First-principles data

Task: estimate the r²SCAN+rVV10 result for the reaction B2H6(g) → BH3* + BH3(g) (dissociative adsorption) at two bonded surface atoms (bare Ge and bare Ge) on otherwise H-passivated Ge(110) surface (1.36 nm² simulation cell).
Answer: B-Ge internuclear distance across the new bond in the optimized product structure 2.09 Å

Q: What does r²SCAN+rVV10 give for the reaction BH3(g) → BH2* + H* (dissociative adsorption; BH2 goes to the Ge atom and H to the Si atom) at the two atoms of one dimer (bare Si and bare Ge) on adsorbate-free Si(001)-(2×1) (2.36 nm² simulation cell) (remark: other bonds change too)?
A: The B-Ge internuclear distance across the new bond in the optimized product structure is 1.98 Å and the H-Si internuclear distance across the new bond in the optimized product structure is 1.50 Å.